formula & system & theory & remark & result \\
\hline
gas-phase reaction between HfF$_4$ and GeH$_3$ yielding HfF$_3$ and GeH$_3$F by abstraction & - & PBE0-D3(BJ)//ωB97X-D3(BJ) & the same calculation in ωB97M-V missed its lab check on activation energies; the saddle lies below the separated products; strong spin-orbit coupling is left out & activation enthalpy at 298 K relative to the separated reactants on the doublet surface 84.7 kJ mol⁻¹ \\
Pca2₁ ZrO$_2$ & (011) film at +2% biaxial strain, uniform polarization reversal with oxygen crossing the cation planes, through Pbcm & DFT-r2SCAN & not checked against measurements & polarization switching barrier 145.6 meV per formula unit; spontaneous polarization P$_s$ (half the switched charge along c) 72.2 μC/cm² \\
β-Ga2O3 (C2/m) with P on 1.67% of the Ga sites (6.3×10²⁰ cm⁻³) & periodic array of neutral dopants, site beside 4 O, at the undoped r2SCAN lattice, site symmetry m, no spin-orbit coupling & DFT-r2SCAN & not checked against measurements & number of free electrons per dopant atom 2 \\
α-quartz SiO$_2$ & Mg-F pair (Mg$_{\mathrm{Si}}$–F$_{\mathrm{O}}$), net spin 0 μB at charge +1 and 1 μB at charge 0 & DFT-HSE06 & it has rearranged away from the named sites; one vibration describes it poorly; from an extrapolated curve; such values missed their lab check & Huang-Rhys parameter for charge state +1, from the relaxed geometry of charge state 0 41 \\
gas-phase dissociative electron attachment e⁻ + TiH(vinyl)3 → Ti(vinyl)3 + H⁻ & - & B2GP-PLYP-D3(BJ)//ωB97X-D3(BJ) & not checked against measurements & thermochemical onset at 0 K 2.09 eV \\
Sc in place of one Ti atom 0.8 Å below the Si/Ti-terminated TiSi(210) surface & axes b < c < a & RPBE on rescaled rev-vdW-DF2 geometries & the same calculation in rev-vdW-DF2 missed its lab check on pure metals & ΔE$_{sub}$ (Sc from Sc(s), Ti to Ti(s)) 0.02 eV; E$_{segr}$ from a like site at 5.1 Å depth to this site (negative if exothermic) -0.23 eV \\
pristine Rh(111) & surface Rh atom (bonded to 9 Rh, and to N of the adsorbate; 0.1 Å above the adsorbate-free surface's top heavy atom; one of 2 alike) beside the adsorbed product of the step NMe2* → MeN=CH2* + H* (earlier: NMe2 is adsorbed alone), coverage 1.01 per nm² & PBEsol ΔSCF on r2SCAN+rVV10 geometries & its lab check passed, but had no case like this; the product may have lower forms & Rh 3d5/2 binding energy (referenced to the Fermi level, calibrated to one measured line) 307.17 eV; Rh 3d5/2 core-level shift with respect to the substrate line -0.05 eV \\
amorphous InGaZnO$_4$ quenched at 3 K/ps & O atom (bonded to 1 In, 1 Ga and 1 Zn; 2.68 Å from the defect) at interstitial H (charge +1; as a hydroxyl; nearest metals Ga at 2.2 Å, Zn at 2.4 Å, Zn at 2.4 Å, Zn at 2.5 Å and In at 2.7 Å) & HSE06 on r2SCAN geometries & such values missed their lab check; a learned potential made the glass & oxygen-17 quadrupolar coupling C_Q 4.97 MHz \\